First-principles data

When Si substituting for Al in Ag7Al (Fm-3m) (1 in 4) is calculated with GGA-PBEsol, the density of states within about 0.4 eV of the Fermi level is 0.252 states/eV per atom.